| Compound | Space group | Case | Method | Remark | Result |
|---|---|---|---|---|---|
| SiMeCl3 adsorbed on Ru(0001), with a quarter layer of O in hcp hollows (2×2) | - | molecular adsorbate, areal density 0.99 nm⁻² | rev-vdW-DF2 | at best metastable, as a reacted form is lower in r2SCAN+rVV10 | shortest Cl-Ru bond length between adsorbate and surface 2.60 Å |
| clean (2 × 1) Si(001) surface | - | band of the Si-C stretch of CH3 bonded to Si (mixed with the wag of SiH2 bonded to C and Ge; one mode per cell) at the reacting site after the step SiH3CH3(g) → SiH2CH3* + H* (at the two atoms of one dimer (bare Si and bare Ge)), 2.4 nm² per periodic cell | PBEsol | the product may have lower forms | harmonic vibrational frequency 697 cm⁻¹ |
| reaction H2O + GeH(GeH3)2(SiH3) → GeH4 + GeH(OH)(GeH3)(SiH3) in aqueous solution | - | solutes in molecular (undissociated) form, 1 M in pure water, implicit solvation only | LC-ωPBE-D3(BJ)/SMD//B3LYP-D4 | checked against only a few measurements | ΔG of reaction (25 °C) 23.6 kJ mol⁻¹ |
| bilayer α-In2Se3 with oppositely polarized layers (tetrahedral sides inward) sliding from AcBbA BcCaB into AcBbA CaAbC registry | - | stacking order: bottom → top, anions: uppercase | optB86b-vdW | not checked against measurements; a layer's own planes slip at some shifts, so it may keep its form only by symmetry | lattice constant a (taken from the isolated layer and kept fixed) 4.047 Å; change in the electrostatic potential step (top vacuum minus bottom vacuum) 20.6 mV; magnitude of ΔP_2D/2 on switching (out-of-plane dipole per unit area) 0.091 pC/m |
| bare GaN(000-1)-2×2 surface with Ga adatoms | - | reaction SiH4(g) → SiH3* + H* (dissociative adsorption; SiH3 goes to the Ga adatom and H to the N rest atom) at an adatom and the nearest rest atom (bare Ga and bare N), in-plane supercell area 1.05 nm² | rev-vdW-DF2//r2SCAN+rVV10 | not checked against measurements | E_ads before reaction (negative = bound) -0.31 eV; energy of the product relative to the separated reactants -2.81 eV |
| amorphous Al2O3 with 7.2 OH/nm² | - | reaction O-[C3H9Si]* + Mo(NtBu)2(NMe2)2 → O-Mo(NtBu)2(NMe2)* + [C3H9Si]NMe2 (Mo(NtBu)2(NMe2)2 = bis(tert-butylimido)bis(dimethylamido)molybdenum) at a full inhibitor layer of (dimethylamino)trimethylsilane (bound by SiMe3(NMe2) + H* → SiC3H9* + C2H7N; 2.7 per nm²), less one molecule per cell,, in-plane cell area 1.11 nm² | r2SCAN+rVV10 | not checked against measurements; crowded by its periodic images; one patch of a glass that a learned potential made; the slab has a lower form | activation barrier from the adsorbed state 1.66 eV |
| polar orthorhombic ZrO2 (space group Pca2_1) with 3.12% of the cations replaced by Y and 3.12% by Nb | - | zero stress, single Zr30YNbO64 SQS cell, homogeneous polarization switching with polar and spacer layers interchanged | r2SCAN+rVV10 | the band's highest image may be no saddle; another path to the same state is lower | volume per cation site at the transition state 36.91 Å^3; calculated E_gap (at the transition state) 4.11 eV |
| polar Pca2_1 HfO2(001) slab between the (111) faces of two platinum electrodes shorted together | - | 8 cation layers thick, fcc Pt strained to match the film, abrupt interfaces, single domain, polarization referenced to cubic fluorite | LDA on r2SCAN+rVV10 geometries | not checked against measurements; the electrode is strained by up to 6.2%; an electrode reconstructed | out-of-plane electric field in the film (negative when opposite to the polarization) 1.3 MV/cm |
| beta-Si3N4 | P63/m | gold-for-silicon substitution (Au_{Si}), spin state with total moment 1 μB for defect charge -2 and 0 μB for defect charge -3 | DD-r2SCAN | such values missed their lab check | vertical optical emission energy, conduction band to defect, charge -2 before capture 2.06 eV; vertical defect-to-conduction-band transition energy, initial charge -3 3.98 eV; vertical luminescence energy for valence-band hole capture, initial defect charge -3 2.97 eV; vertical excitation energy from the VBM to the defect level, initial charge state -2 4.89 eV |
| gas-phase reaction [Zn(NMe2)2]2 → 2 Zn(NMe2)2 | - | - | a collision-limit estimate on r2SCAN-D4//PBE0-D3(BJ) | not checked against measurements | upper-bound log10 k(p→∞) at 200 °C, with k in s⁻¹ 2.4; upper-bound log10 k(p→∞) at 300 °C, with k in s⁻¹ 5.3; upper-bound log10 k(p→∞) at 400 °C, with k in s⁻¹ 7.2 |
| amorphous InGaZnO_x (In/Ga/Zn molar ratio 3/2/1) | - | O atom (bonded to 2 In and 1 Ga at 1.83 to 2.14 Å), quenched, defect-free, sample ID 1 | HSE06 on r2SCAN geometries | such values missed their lab check; a learned potential made the glass | electric quadrupole coupling constant C_Q of the O-17 nucleus 5.13 MHz |
| the gas-phase dissociative ionization e⁻ + GeH2(OH2) → GeH2⁺ (as loosely held pieces) + H2O + 2 e⁻ | - | - | ωB97M-V//ωB97X-D3(BJ) | not checked against measurements | thermochemical reaction threshold ΔE(0 K) 9.22 eV |
| silanol-terminated SiO2 (α-cristobalite, (101) face) with 4.9 single ≡Si–OH sites per nm² | - | C atom (in C7H15N2, which has no bond to the surface; bonded to 3 H and N; one of 2 alike) of reacted N,N'-dimethyl-2,4-pentanediimine (enamine) (turned into C7H15N2 (with H from the slab, with no bond to the surface)), coverage 0.61 × 10¹⁴ cm⁻² | HSE06 ΔSCF on r2SCAN+rVV10 geometries | its lab check passed, but had no case like this; other products may be lower | C 1s core-level binding energy (CLBE, from the surface's pre-adsorption vacuum level, aligned to one measured peak) 291.78 eV |
| Ba | Fm-3m | r²SCAN geometry | PBEsol | the lattice has imaginary phonons at 295 K in one or more functionals | ballistic conductance per unit area across the (001) plane 0.251 ×10¹⁵ S/m²; ballistic conductance per unit area across the (110) plane 0.257 ×10¹⁵ S/m²; ballistic conductance per unit area across the (111) plane 0.252 ×10¹⁵ S/m² |
| a shorted capacitor of wurtzite AlN (0001) between Ir(111) electrodes | - | 8 cation planes thick, fcc Ir strained to fit the film, abrupt single-domain model | RPBE on r2SCAN+rVV10 geometries | the same calculation in r2SCAN+rVV10 missed its lab check; includes any change in the interface's bonding | Φ_n(P away from electrode) − Φ_n(P toward electrode) -0.21 eV |
| the reaction Si2H6* + Br* → SiH3SiH2* + HBr* on Si-terminated Mo3Si(110) | - | - | r2SCAN+rVV10//rev-vdW-DF2 | not checked against measurements; an adsorbate has partly split | ΔE_r (each adsorbed species calculated separately) 0.55 eV |
| InGaZnO4 (amorphous, quench rate = 3 K/ps) | - | O atom (of a hydroxyl; neighbours Ga at 1.84 Å (which has 4 O), In at 2.12 Å (5 O); H at 1.004 Å; 1.0 Å from the defect) at interstitial H (charge +1; as a hydroxyl; nearest metals Ga at 2.4 Å, In at 2.6 Å, Zn at 2.7 Å, Zn at 2.7 Å and Ga at 2.9 Å) | HSE06 ΔSCF on r2SCAN geometries | a learned potential made the glass; without the cell's charged background, about 0.2 eV higher per unit of positive charge | oxygen 1s core-level binding energy minus its mean value in the film without defects 1.41 eV |
| Pt(111) under 3% of biaxial compression | - | - | r2SCAN+rVV10 | the program warned about an electronic state | electron work function 5.86 eV |
| gas-phase reaction SiF4(AsH3) → SiF4 + AsH3 | - | - | r2SCAN-D4//PBE0-D3(BJ) | not checked against measurements; a ligand is only loosely held | bond-breaking enthalpy at 298 K 2.5 kJ mol⁻¹ |
| gaseous Zr(NMe2)3(O2CH) | - | - | PBE0-D3(BJ) | - | shortest Zr-N distance, centre to ligand 2.027 Å; longest Zr–N distance from central atom to ligand 2.039 Å; shortest Zr-O distance, centre to ligand 2.275 Å; longest Zr–O distance from central atom to ligand 2.334 Å; q(Zr) of the central atom, IAO 1.44 e; Bader charge of the central Zr atom 2.44 e |
| gaseous TeMe(OSiMe3) | - | - | PBE0-D3(BJ) | - | dipole moment 1.38 D; highest occupied molecular orbital (HOMO) energy -5.78 eV; calculated frontier orbital energy gap 4.45 eV; zero-point vibrational energy 397.9 kJ mol⁻¹; standard molar entropy at 298 K 464 J/(mol K); harmonic frequency of the mode with the highest IR intensity 913 cm⁻¹ |
| GaF3(01-12) at its fivefold site | - | reaction Ga(CH3)2* + F* → Ga vacancy + GaF(CH3)2(g) at a top Ga atom (originally bonded to 5 F), 2.01 nm² cell | ωB97M-V//r2SCAN+rVV10 | not checked against measurements; a state may be metastable | etch product desorption energy 2.65 eV |
| dissociative electron capture by gaseous TiCl3I to give TiCl2I + Cl⁻ | - | - | PBE0-D3(BJ)//ωB97X-D3(BJ) | not checked against measurements | thermochemical reaction threshold ΔE(0 K) 0.28 eV |
| amorphous MoO3 with an OH density of 4.1 nm⁻², as a model of native Mo oxide | - | reaction C3H9Si* + H2 → C3H10Si + H* at a full inhibitor layer of (dimethylamino)trimethylsilane (bound by SiMe3(NMe2) + H* → SiC3H9* + C2H7N; 2.7 per nm²), in-plane cell area 1.46 nm² | rev-vdW-DF2//r2SCAN+rVV10 | r2SCAN+rVV10 missed its lab check on layers' densities and losses; one patch of a glass that a learned potential made | activation barrier from the adsorbed state 2.28 eV; apparent barrier (transition state vs. separated reactants) 2.31 eV; final-state energy with products adsorbed, relative to reactants at infinite separation 1.03 eV; net reaction energy with reactants and products at infinite separation 1.49 eV; overall energy change from isolated reactants to isolated products (with annealing of the surface) 1.03 eV; ΔE_des (gaseous product) 0.46 eV |